First-principles data

1. rhombohedral RbZn4P3 [R-3m], donors: 5, acceptors: 5, bias: 0.3: HSE06 with spin-orbit coupling theoretical smallest vertical gap relative to the band gap Eg 0.10 eV, DOS effective mass of electrons in the n region 1.69 m₀
2. orthorhombic LiSi2P3 [Cmc21], plane: (0 0 1), donors: 10, acceptors: 10, bias: 0.3, permittivity: 2.9: HSE06 with spin-orbit coupling theoretical smallest vertical gap relative to the band gap Eg 0.23 eV, DOS effective mass of electrons in the n region 1.17 m₀
3. rhombohedral Bi2Sb2Te3Se3 [R3m], plane: (1 0 1), donors: 5, acceptors: 5, bias: 0.3, share: 40: HSE06's form (at 40% exact exchange) with spin-orbit coupling theoretical smallest vertical gap relative to the band gap Eg 0.00 eV, DOS effective mass of electrons in the n region 0.26 m₀
4. orthorhombic ZnInAsSe [Pmn21], donors: 5, acceptors: 5, bias: 0.3: HSE06 with spin-orbit coupling theoretical smallest vertical gap relative to the band gap Eg 0.00 eV, DOS effective mass of electrons in the n region 0.11 m₀